{"formula": "zinc-blende GeSi", "sg": "F-43m", "case": "Ga on Ge's site, ordered model, charge -1", "xc": "HSE06", "Ga–Si interatomic distance (4 closest Si neighbours) [angstrom]": 2.39, "k_stretch(Ga–Si) for the 4 nearest Si atoms [eV/Å²]": 7.3}
{"formula": "4H-SiC", "case": "point defect Ga_C, 4H polytype, hexagonal (h) C site, charge -1", "xc": "r2SCAN", "Ga–Si interatomic distance (3 closest Si neighbours) [angstrom]": 2.13, "k_stretch(Ga–Si) for the 3 nearest Si atoms [eV/Å²]": 17.3, "separation between gallium and its 4th closest neighboring silicon atom [angstrom]": 2.15, "spring constant along the line from gallium to the 4th closest silicon atom [eV/Å²]": 15.6}